trigonal TiMoN₂ (P3̄m1) | GGA-PBE (remark: without LO-TO splitting) | ω_max(Γ): 593 cm^-1